Simulation summary

Within r2SCAN, Ti3W(PO4)6 in R3, #146 is found to have a number of electrons in occupied 2p states per O atom of 5.0 and an occupied O 2p band center relative to the valence band maximum of -2.99 eV.

Within r2SCAN, Y4MnZn in P-1, #2 is found to have a number of electrons in occupied 4d states per Y atom of 2.2, an occupied Y 4d band centre relative to EF of -1.19 eV, a number of electrons in occupied 3d states per Mn atom of 5.5, an occupied Mn 3d band centre relative to EF of -3.09 eV, a number of electrons in occupied 3d states per Zn atom of 9.9 and an occupied Zn 3d band centre relative to EF of -7.11 eV.

Ba3In2Ga3 in P6_3/mmc, #194 was studied in r2SCAN, where its number of electrons in occupied 4s states per Ga atom equals 1.1, its occupied Ga 4s band centre relative to EF equals -6.42 eV, its number of electrons in occupied 4p states per Ga atom equals 2.6 and its occupied Ga 4p band centre relative to EF equals -2.69 eV.

YNiBi in P6_3mc, #186 was studied in r2SCAN, where its number of electrons in occupied 6p states per Bi atom equals 3.7 and its occupied Bi 6p band centre relative to EF equals -3.80 eV.

NbMnSi in P-62m was studied in r2SCAN, where its number of electrons in occupied 4d states per Nb atom equals 4.5, its occupied Nb 4d band centre relative to EF equals -2.44 eV, its number of electrons in occupied 3d states per Mn atom equals 5.8, its occupied Mn 3d band centre relative to EF equals -2.39 eV, its number of electrons in occupied 3p states per Si atom equals 3.0 and its occupied Si 3p band centre relative to EF equals -3.64 eV.

HgCdS2 in Pna21 was studied in r2SCAN+rVV10, where its number of electrons in occupied 5d states per Hg atom equals 10, its occupied Hg 5d band center relative to the valence band maximum equals -6.24 eV, its number of electrons in occupied 4d states per Cd atom equals 10, its occupied Cd 4d band center relative to the valence band maximum equals -7.85 eV, its number of electrons in occupied 3p states per S atom equals 5.1 and its occupied S 3p band center relative to the valence band maximum equals -2.37 eV.

Within r2SCAN, BaLa3Ru in Pmmm is found to have a number of electrons in occupied 5p states per Ba atom of 5.9, an occupied Ba 5p band centre relative to EF of -14.62 eV, a number of electrons in occupied 5d states per La atom of 2.2, an occupied La 5d band centre relative to EF of -1.49 eV, a number of electrons in occupied 4f states per La atom of 0.2 and an occupied La 4f band centre relative to EF of -1.77 eV.

Within r2SCAN, Ba2HfZrO6 in Fm-3m, #225 is found to have a number of electrons in occupied 5p states per Ba atom of 5.9, an occupied Ba 5p band center relative to the valence band maximum of -10.59 eV, a number of electrons in occupied 5d states per Hf atom of 1.8, an occupied Hf 5d band center relative to the valence band maximum of -2.71 eV, a number of electrons in occupied 4d states per Zr atom of 1.8 and an occupied Zr 4d band center relative to the valence band maximum of -2.73 eV.